When CoC₆H₂O₄N₂·4H₂O (P-1, #2) is calculated with r2SCAN+rVV10, the net magnetic moment μ is 0.00 μB/atom. We ran r2SCAN+rVV10 on Ho₃O₄Cl (Cmcm, #63) (remark: 4f moments left out) and found that its net magnetic moment μ is 0.00 μB/atom.